| Formula | Space group | Case | Method | Remark | Result | observed |
|---|---|---|---|---|---|---|
| Si | - | (001) film, about 10 Å thick, with In for the outermost Si | optB88-vdW | - | work function 4.2 eV | - |
| ordered MgSn0.5Si0.5N2 | I-4, tetragonal | substitutional Sb on the Si site, 1 in 4 | DFT (LDA) | doubtful | doped-site bond distance d_avg, averaged over the 4 nearest neighbours 2.027 Å | - |
| InAl5Te3Se3 | - | sheet | DFT (PBEsol) | - | enthalpy of formation -0.4 eV atom⁻¹ | - |
| NiCu3 | Pm-3m, cubic | - | r2SCAN+rVV10 | - | density of electronic states g(E) within roughly 0.2 eV on either side of the Fermi level 0.489 states/eV per atom | - |
| SnGeSiN4 | Pm, monoclinic | substitutional Al on the Sn site (site 1 of 2), 1 in 4 | DFT (PBE) | doubtful | ΔE_sub -2.8 eV | - |
| Zr4HfCN4 | R3m, rhombohedral | substitutional P on the N site (site 4 of 4), 25% P | WC | - | density of electronic states g(E) within roughly 0.4 eV on either side of the Fermi level 0.323 states/eV per atom | - |
| wurtzite ZnS | P63mc | (11-20) surface, 3.8 Å film | PBE+D3(BJ) | - | computed direct band gap 3.330 eV | bulk ZnS (2H, P63mc): band gap 3.91 eV (2 K, gap at Gamma) |
| MoTi3N2 | Imm2, orthorhombic | - | PET-OMat-S (machine-learned potential) | - | Voigt–Reuss–Hill shear modulus 76.66 GPa; modulus of elasticity (Hill average) 201.2 GPa | - |